{"compound": "Ag2AlGaCl2Br6", "space_group": "P1", "method": "WC", "remark": "doubtful: it includes the strain energy of another functional's geometry", "mixing energy relative to AgGaClBr3 and AgAlClBr3 in the P1 structure [meV atom⁻¹]": 0.195}